We ran B2GP-PLYP-D3(BJ)//ωB97X-D3(BJ) on the gas-phase ion-pair formation e⁻ + Ti(NH2)(NMe2)2 → Ti(NH2)(NMe2)⁺ + NMe2⁻ + e⁻ (remark: not checked against measurements) and found that its Eth (thermochemical, 0 K) is 9.15 eV.